Q: What does GFN1-xTB (tight binding) give for Al$_2$PAs (I-42d)?
A: The elastic tensor component C$_{44}$ is 45.86 GPa, the Poisson's ratio (Voigt–Reuss–Hill average) is 0.288, the Vickers hardness H$_V$ from an empirical formula is 5.110 GPa, the longitudinal sound speed in the polycrystalline material is 6.065 km/s, the shear sound speed (polycrystalline) is 3.307 km/s and the Debye temperature Θ$_D$ from the average sound velocity is 395.2 K.

Task: estimate the MACE-MPA-0 (machine-learned potential) result for AuZn$_5$ intermetallic (P-62m).
Answer: elastic tensor component C$_{44}$ 30.60 GPa, Poisson's ratio (Voigt–Reuss–Hill average) 0.371, longitudinal sound speed in the polycrystalline material 3.532 km/s, shear sound speed (polycrystalline) 1.599 km/s and Debye temperature Θ$_D$ from the average sound velocity 217.0 K